Calculated properties

formula & space group & functional & result \\
\hline
LiCa3Sb2H & Pnma & r²SCAN & ⟨V$_{Bader}$⟩(Li) 3.6 Å^3; ⟨V$_{Bader}$⟩(Ca) 15.3 Å^3; ⟨V$_{Bader}$⟩(Sb) 53.1 Å^3; ⟨V$_{Bader}$⟩(H) 13.0 Å^3 \\
MgMn5Cl12 & C2/m & r²SCAN+U+rVV10 & E$_f$ -1.7 eV/atom \\
GaLa$_4$Te$_3$ & P2/c & r²SCAN+rVV10 & modulus of rigidity 29.7 GPa; Young modulus 75.6 GPa; negative ratio of transverse to axial strain 0.27; density ρ 6.26 g/cc; bulk modulus 55.2 GPa; universal anisotropy 2.2 \\
DyCe$_2$Rb$_2$S$_6$ & C2/m & r²SCAN+rVV10 & V/N 30 Å^3/atom \\
CaB2C2 & I4/mcm & r²SCAN & energy offset between the first and second valence bands 0.73 eV \\
TiBeRbS$_3$ & Cmcm & r²SCAN & V/N 21 Å^3/atom \\
NbPdCa$_2$O$_6$ & P2$_1$/m & r²SCAN & mean atoms-in-molecules (AIM) charge on Ca 1.61 e; mean atoms-in-molecules (AIM) charge on Pd 1.27 e; mean atoms-in-molecules (AIM) charge on Nb 2.82 e; mean atoms-in-molecules (AIM) charge on O -1.22 e \\
BaV13O18 & P1 & r²SCAN+U shifted to the HSE06 gap & computed energy difference ΔE (absorption onset minus band gap) 0.16 eV; optical absorption edge at 10 μm⁻¹ (direct transitions only) 1.70 eV; linear absorption coefficient (direct transitions, 589 nm) 43 per μm; ideal PCE at 0.5 μm absorber thickness (direct transitions only) 27.2 % \\